Calculated properties

## NbPSe (space group Immm)
r2SCAN+rVV10 results
net magnetic moment: 0.00 μB/atom

## LiDyS2 (space group P-3m1)
vdW-DF3-opt2 results
remark: 4f moments left out
net magnetic moment: 0.00 μB/atom

## Ta3NbOs4Ga2 (space group R-3m)
r2SCAN results
net magnetic moment: 0.00 μB/atom

## LiEuN (space group P42/mmc)
r2SCAN results
net magnetic moment: 2.33 μB/atom

## arsenopyrite-type RhP2 (space group P21/c)
r2SCAN+rVV10 results
net magnetic moment: 0.00 μB/atom

## K2BiNbO6 (space group Amm2)
r2SCAN results
net magnetic moment: 0.00 μB/atom

## PtI2 (space group R-3)
r2SCAN+D4 results
net magnetic moment: 0.00 μB/atom

## BaPdIn2 (space group Cmcm)
r2SCAN results
net magnetic moment: 0.00 μB/atom

## BiU2N2 (space group I4/mmm)
PBE results
net magnetic moment: 0.61 μB/atom

## Pb2LuSbO6 (space group R3)
r2SCAN+rVV10 results
net magnetic moment: 0.00 μB/atom

## NiSi2P3 (space group Imm2)
PBE results
net magnetic moment: 0.00 μB/atom

## V3HC2O2 (space group P-3m1)
PBE results
net magnetic moment: 0.00 μB/atom

## IrF5 (space group Cmcm)
PBE results
net magnetic moment: 0.00 μB/atom

## Ag2RuTaO6 (space group C2/c)
r2SCAN results
net magnetic moment: 0.00 μB/atom

## MnPtO4 (space group P1)
r2SCAN+rVV10 results
net magnetic moment: 0.00 μB/atom

## RbMnFeF6 (space group F-43m)
HSE06 results
net magnetic moment: 0.00 μB/atom

## Pb3(CO3)2(OH)2 (space group C2)
r2SCAN+rVV10 results
net magnetic moment: 0.00 μB/atom

## GdPd6Bi (space group P4/mmm)
r2SCAN results
net magnetic moment: 0.00 μB/atom

## AlB2-type MnB2
r2SCAN results
net magnetic moment: 0.00 μB/atom
experiment: saturation moment per atom = 0.0833 μB (AlB2 type, bulk magnetic measurements)

## LiH2PO4 (space group C222)
r2SCAN+D4 results
net magnetic moment: 0.00 μB/atom

## Na2CoH5 (space group I4mm)
r2SCAN results
net magnetic moment: 0.00 μB/atom

## Li3RuO4 (space group P2/c)
r2SCAN+rVV10 results
net magnetic moment: 0.00 μB/atom

## BiTi8O7 (space group Cmmm)
r2SCAN results
remark: the magnetic order is undecided
net magnetic moment: 0.06 μB/atom

## Na2AuAs (space group P41)
r2SCAN results
net magnetic moment: 0.00 μB/atom

## BaGaSn (space group P-6m2)
r2SCAN results
net magnetic moment: 0.00 μB/atom

## La3Pt7Al2 (space group R-3m)
PBE results
net magnetic moment: 0.00 μB/atom

## NaLaTi2O6 (space group Imma)
PBE results
net magnetic moment: 0.00 μB/atom

## Tm2Zr2O5Te2 (space group I4/mmm)
r2SCAN+rVV10 results
remark: 4f moments left out
net magnetic moment: 0.00 μB/atom

## Mn2O(OH)3 (space group C2/m)
r2SCAN+U+rVV10 results
remark: the magnetic order is undecided
net magnetic moment: 0.00 μB/atom

## V5F12 (space group C2/m)
r2SCAN+U results
remark: the magnetic order is undecided
net magnetic moment: 0.41 μB/atom

## LiFeF4 (space group I41md)
r2SCAN+rVV10 results
net magnetic moment: 0.00 μB/atom

## La2O2Te (space group I4/mmm)
PBE results
net magnetic moment: 0.00 μB/atom